Simulation summary

At the DFT-HSE06 level, Ga1 Na1 S4 Zn2 (I-42m) shows a theoretical least direct gap of 3.34 eV and a theoretical band gap with spin-orbit coupling of 3.33 eV.
At the DFT-r2SCAN level, BaCuCmS3 (Cmcm) shows a net moment of 0.00 μB per formula unit.
According to DFT-r2SCAN, L12 TmTl3 has an elastic constant (C11) of 69.6 GPa, an elastic constant (C12) of 48.8 GPa and an elastic constant (C44) of 19.8 GPa.
According to DFT-r2SCAN, Au1 Ba2 Ga3 Pt4 (P-4m2) has a theoretical band gap of 0.00 eV.
According to r2SCAN+rVV10, Cr1 Mn2 Na3 Te6 (C2/m) has a volume of 26.4 Å³ per atom.
At the r2SCAN+rVV10 level, C14H15N3O5S2 (P1) shows a mean Bader basin volume (C) of 10.6 Å³, a mean Bader basin volume (H) of 5.3 Å³, a mean Bader basin volume (O) of 17.0 Å³, a mean Bader basin volume (N) of 13.4 Å³ and a mean Bader basin volume (S) of 15.4 Å³.
At the DFT-r2SCAN level, CaCuSn2 (Cmcm) shows an interband ε2 (3 eV) of 18 and an interband ε2 (5 eV) of 6.1.
According to DFT-r2SCAN, TaCo4Ga3 (I4/mmm) has a volume of 12.3 Å³ per atom.